Computed values

NiAl3 (Pnma); DFT-r2SCAN; incompressibility: 126 GPa
Sr2Fe3O3Se2 (Pbam); Boltzmann equation in r2SCAN (remark: without scattering by spins); κ_ph anisotropy (most conductive over least conductive direction) at T = 300 K in r2SCAN: 2.7; r2SCAN phonon thermal conductivity κ_ph in the direction of poorest heat conduction at 300 K: 1.33 W m-1 K-1; mean κ_lat at T = 300 K obtained by solving the phonon Boltzmann equation with r2SCAN force constants: 2.33 W m-1 K-1